First-principles data

DFT-r2SCAN run on underdense amorphous InGaZnO4 of density 5.53 g/cm³, Ga atom (bonded to 4 O; 3.93 Å from the defect) at an O vacancy holding one H (charge +1; as H on metal; the missing O was bonded to 1 In and 2 Zn; nearest metals Zn at 1.5 Å, Zn at 1.6 Å, In at 2.5 Å, Ga at 2.9 Å and Zn at 3.4 Å) (remark: such values missed their lab check; a learned potential made the glass) finished: quadrupole coupling C_Q of ⁷¹Ga = -15.1 MHz, field-gradient asymmetry η = 0.69
transition-state theory on optB88-vdW//r²SCAN+rVV10 run on amorphous SiO2 with 4.1 OH per nm², reaction W(CO)6 → W(CO)5* + CO at a full inhibitor layer of (dimethylamino)trimethylsilane (bound by SiMe3(NMe2) + H* → SiC3H9* + C2H7N; 2.8 per nm²), less one molecule per cell,, 1.45 nm² cell, gas at 10 Pa (remark: not checked against measurements; one patch of a glass that a learned potential made; the slab has a lower form; with estimated vibrations) finished: log10 of the net rate per site in s⁻¹, ignoring competing reactions (150 °C) = -11.0, log10 of the net rate per site in s⁻¹, ignoring competing reactions (250 °C) = -9.0, log10 of the net rate per site in s⁻¹, ignoring competing reactions (350 °C) = -7.7